Simulation summary

formula, case, theory, remark, result
otherwise H-covered diamond(111), "reaction CH3* + H* → CH4(g) (recombinative desorption) at two neighbouring top atoms (C-CH3 and C-H), 0.88 nm² cell", r2SCAN+rVV10, "its k-points omit Γ, so the gap may be too wide", slab HOMO energy vs. vacuum before reaction -3.93 eV; slab LUMO energy relative to vacuum before the reaction step -0.57 eV; slab HOMO energy vs. vacuum after reaction (any gas-phase product removed) -4.00 eV
α-cristobalite SiO2(101) with 4.9 single silanols per nm², "reaction O-Zr(NEtMe)2(OH)* + H2O → O-Zr(NEtMe)(OH)2* + HNEtMe (co-reactant's ligand exchange; following O-H* + Zr(NEtMe)4 → O-Zr(NEtMe)3* + HNEtMe and then O-Zr(NEtMe)3* + H2O → O-Zr(NEtMe)2(OH)* + HNEtMe; the grafted Zr is bonded to one O and one OH of the surface), 1.63 nm² cell", r2SCAN+rVV10, -, "slab HOMO energy vs. vacuum after reaction (any gas-phase product removed) -5.45 eV; post-reaction slab LUMO (vs. vacuum, any volatile product removed) -1.41 eV; outward dipole moment change Δμ per cell after the reaction step, relative to the surface before it, excluding any gas-phase product 0.34 e Å"
(0001)-oriented beta-Si₃N₄ with surface concentrations of 6.0 NH₂/nm2 and 6.0 NH/nm2, "reaction N-H* + N-Ti(NMe2)3* → (N)2Ti(NMe2)2* + HNMe2 (later ligand exchange; following N-H* + Ti(NMe2)4 → N-Ti(NMe2)3* + HNMe2; the grafted Ti is bonded to one NH of the surface), 1.50 nm² cell", r2SCAN+rVV10, may be largely strain, "slab HOMO energy vs. vacuum after reaction (any gas-phase product removed) -4.40 eV; post-reaction slab LUMO (vs. vacuum, any volatile product removed) -1.60 eV; outward dipole moment change Δμ per cell after the reaction step, relative to the surface before it, excluding any gas-phase product -0.16 e Å"
slab of Si(111) whose top-layer atoms are each capped with one H, "etch step (*Si)3Si(OH) + H2O2(g) → (*Si)2Si(OH)2 + *Si(OH) (H2O2 breaking the Si-Si back bond), 1.15 nm² cell", r2SCAN+rVV10, "its k-points omit Γ, so the gap may be too wide", "slab HOMO energy vs. vacuum before the reaction step -4.98 eV; lowest unoccupied level of the slab relative to the vacuum level before reaction -3.56 eV; slab HOMO energy vs. vacuum after reaction, with any gas-phase product removed -5.14 eV; E_LUMO of the reacted slab (E_vac = 0, any gas product removed) -3.61 eV"
uncovered InP (110) crystal face, "etch step *PH + HF(g) → F (on 1 In) + *PH-H (HF splitting its H-F bond; once the site has reacted with 1 HF), 1.47 nm² cell", r2SCAN+rVV10, "its k-points omit Γ, so the gap may be too wide", slab HOMO energy vs. vacuum before the reaction step -5.92 eV; lowest unoccupied level of the slab relative to the vacuum level before reaction -4.02 eV
"Si0.5Ge0.5(100)-(2×1), with one H on each dimer atom", "etch step H2O2(g) → H2O (near the surface, with no covalent bond to it) + O (on a further Ge and its neighbour Si), with the surface's Ge-Si parted (the first reaction of H2O2 near the Si-Si back bond of (*GeH)(*Si)2SiH), near the site: one Si that starts bonded to Si at 2.35, Ge at 2.38, Ge at 2.40 and Ge at 2.41 Å, 1.22 nm² cell", r2SCAN+rVV10, "its k-points omit Γ, so the gap may be too wide; one random arrangement of the alloy", slab HOMO energy vs. vacuum before the reaction step -5.06 eV; lowest unoccupied level of the slab relative to the vacuum level before reaction -3.38 eV
monoclinic ZrO₂(001) carrying 7.5 bridging OH groups per nm², "etch step *Zr + *OH + HF(g) + NH3(g) → *Zr-F + H2O(g) + NH3(g) (HF turning OH into H2O, with NH3 as the proton's relay), 1.07 nm² cell", r2SCAN+rVV10, -, "slab HOMO energy vs. vacuum before the reaction step -7.10 eV; lowest unoccupied level of the slab relative to the vacuum level before reaction -2.71 eV; slab HOMO energy vs. vacuum after reaction, with any gas-phase product removed -7.23 eV; E_LUMO of the reacted slab (E_vac = 0, any gas product removed) -2.77 eV"
"a-Si₂N₂O (1.7 NH₂ nm⁻², 3.4 OH nm⁻², 3.4 NH nm⁻²)", "etch step (*N)(*O)2SiF + HF(g) + HF(g) → (*N)(*O)SiF2 + *OH + HF(g) (HF breaking the Si-O back bond, with a second HF as the proton's relay), at the Si that starts bonded to F at 1.59, O at 1.62, O at 1.62 and N at 1.70 Å, whose 1.62 Å bond breaks, 1.18 nm² cell", r2SCAN+rVV10, "one patch of a glass that a learned potential made; one site of one small amorphous model; the surface is metastable, as it has a lower form", slab HOMO energy vs. vacuum before the reaction step -6.01 eV; lowest unoccupied level of the slab relative to the vacuum level before reaction -1.52 eV; change in surface-normal dipole per cell at the TS vs. the pre-reaction surface (outward positive) -0.23 e Å; Hirshfeld partial charge on the reacting oxygen in the transition state -0.17 e
"H-covered Si0.25Ge0.75(001)-2×1, strained to the lattice of Si (−3.0%)", "reaction H* + H* → H2(g) (recombinative desorption) at neighbouring atoms of two dimers in one row (Si-H and Si-H), 2.36 nm² cell", r2SCAN+rVV10, "its k-points omit Γ, so the gap may be too wide; one random arrangement of the alloy", slab HOMO energy vs. vacuum before reaction -4.96 eV; slab LUMO energy relative to vacuum before the reaction step -3.17 eV; slab HOMO energy vs. vacuum after reaction (any gas-phase product removed) -4.96 eV
H-terminated 4H-SiC(0001̄) (one H per surface C atom), "etch step (*Si)3CH + CH3(g) → (*Si)3C• + CH4(g) (CH3• taking H), 0.98 nm² cell", r2SCAN+rVV10, on the hexagonally stacked one of this polytype's two terraces, slab HOMO energy vs. vacuum before the reaction step -4.09 eV; lowest unoccupied level of the slab relative to the vacuum level before reaction -1.16 eV; change in surface-normal dipole per cell at the TS vs. the pre-reaction surface (outward positive) -0.05 e Å